Calculated properties

Compound; Symmetry; experiment; Functional; Result
TaTi5C3; P31m; -; GFN1-xTB (tight binding); "elastic stiffness coefficient c44 98.40 GPa; VRH Poisson's ratio 0.277; longitudinal acoustic velocity (polycrystalline average) 7.020 km s⁻¹; isotropic aggregate V_S 3.897 km s⁻¹; elastic Debye temperature θ_D 567.9 K"
Cd₄ZnS₅; R3m; -; SevenNet-l3i5+D3(BJ) (machine-learned potential); "elastic stiffness coefficient c44 11.43 GPa; VRH Poisson's ratio 0.394; longitudinal acoustic velocity (polycrystalline average) 4.157 km s⁻¹; isotropic aggregate V_S 1.741 km s⁻¹; elastic Debye temperature θ_D 203.2 K"
LaSc₅N₆; P-3m1; -; PET-MAD-S 1.6 (machine-learned potential); "elastic stiffness coefficient c44 140.0 GPa; VRH Poisson's ratio 0.180; longitudinal acoustic velocity (polycrystalline average) 8.446 km s⁻¹; isotropic aggregate V_S 5.276 km s⁻¹; elastic Debye temperature θ_D 750.6 K"
GeSi₆C₇; I-4m2; -; PET-OMAD-S (machine-learned potential); "elastic stiffness coefficient c44 213.8 GPa; VRH Poisson's ratio 0.183; estimated Vickers hardness (empirical correlation) 25.22 GPa; longitudinal acoustic velocity (polycrystalline average) 10.86 km s⁻¹; isotropic aggregate V_S 6.761 km s⁻¹; elastic Debye temperature θ_D 1011 K"
HfAgZn₂; F-43m; -; DFT (PBEsol); "elastic stiffness coefficient c44 50.75 GPa; direction-averaged ω_p 5.402 eV; bulk resistivity × MFP, directional mean 12.33 10⁻¹⁶ Ω m²; VRH Poisson's ratio 0.397"
CoBi₂O₆; P-31m; -; HSE06 hybrid DFT; "elastic stiffness coefficient c44 44.40 GPa; maximum spin magnetic moment on a single atom 2.756 Bohr magnetons; VRH Poisson's ratio 0.332; longitudinal acoustic velocity (polycrystalline average) 4.666 km s⁻¹; isotropic aggregate V_S 2.340 km s⁻¹; elastic Debye temperature θ_D 335.0 K"
Co₃NiCu₈; P-3m1; -; EAM (force field); "elastic stiffness coefficient c44 48.25 GPa; Γ-point frequency of the computational cell's topmost phonon branch 292.6 cm^-1; mixing enthalpy with respect to P-3m1 NiCu₂ and P-3m1 CoCu₂ 0.162 meV per atom; VRH Poisson's ratio 0.310; longitudinal acoustic velocity (polycrystalline average) 4.863 km s⁻¹; isotropic aggregate V_S 2.553 km s⁻¹"
HgCd2S2Se; R3m; -; PET-OMAD-S (machine-learned potential); "elastic stiffness coefficient c44 13.30 GPa; VRH Poisson's ratio 0.374; longitudinal acoustic velocity (polycrystalline average) 3.555 km s⁻¹; isotropic aggregate V_S 1.593 km s⁻¹; elastic Debye temperature θ_D 180.5 K"
Mg2Pd3Sn; P-3m1; -; PET-OMat-S (machine-learned potential); "elastic stiffness coefficient c44 26.83 GPa; VRH Poisson's ratio 0.364; longitudinal acoustic velocity (polycrystalline average) 4.235 km s⁻¹; isotropic aggregate V_S 1.957 km s⁻¹; elastic Debye temperature θ_D 255.8 K"
Mg₂GeSiN₄; I-4; -; PET-OMAD-S+D3(BJ) (machine-learned potential); "elastic stiffness coefficient c44 146.4 GPa; VRH Poisson's ratio 0.287; longitudinal acoustic velocity (polycrystalline average) 8.495 km s⁻¹; isotropic aggregate V_S 4.641 km s⁻¹; elastic Debye temperature θ_D 693.5 K"
lithium aluminum selenide (LiAlSe₂); R-3m; -; PET-OMat-S (machine-learned potential); "elastic stiffness coefficient c44 17.83 GPa; VRH Poisson's ratio 0.249; longitudinal acoustic velocity (polycrystalline average) 4.545 km s⁻¹; isotropic aggregate V_S 2.627 km s⁻¹; elastic Debye temperature θ_D 325.0 K"
CuAu-type copper indium sulfide; -; CuInS2 (I-42d): Debye temperature 264 K (bulk); DFT (PBEsol); "elastic stiffness coefficient c44 35.64 GPa; VRH Poisson's ratio 0.345; longitudinal acoustic velocity (polycrystalline average) 4.801 km s⁻¹; isotropic aggregate V_S 2.335 km s⁻¹; elastic Debye temperature θ_D 284.2 K"
CsLaTe₂O₈; P-3m1; -; MACE-MPA-0 (machine-learned potential); "elastic stiffness coefficient c44 12.31 GPa; VRH Poisson's ratio 0.229; longitudinal acoustic velocity (polycrystalline average) 2.929 km s⁻¹; isotropic aggregate V_S 1.736 km s⁻¹; elastic Debye temperature θ_D 197.4 K"
ScIn₂AlN₄; R-3m; -; PET-OMat-S (machine-learned potential); "elastic stiffness coefficient c44 90.54 GPa; VRH Poisson's ratio 0.260; longitudinal acoustic velocity (polycrystalline average) 6.983 km s⁻¹; isotropic aggregate V_S 3.979 km s⁻¹; elastic Debye temperature θ_D 583.1 K"
Pb₄Ge₃Sn; P3m1; -; MACE-MPA-0 (machine-learned potential); "elastic stiffness coefficient c44 5.03 GPa; VRH Poisson's ratio 0.412; longitudinal acoustic velocity (polycrystalline average) 2.398 km s⁻¹; isotropic aggregate V_S 0.929 km s⁻¹; elastic Debye temperature θ_D 97.11 K"
Hg₂Be₃S₃Te₂; R3m; -; MACE-MPA-0 (machine-learned potential); "elastic stiffness coefficient c44 17.56 GPa; VRH Poisson's ratio 0.346; longitudinal acoustic velocity (polycrystalline average) 3.514 km s⁻¹; isotropic aggregate V_S 1.703 km s⁻¹; elastic Debye temperature θ_D 203.3 K"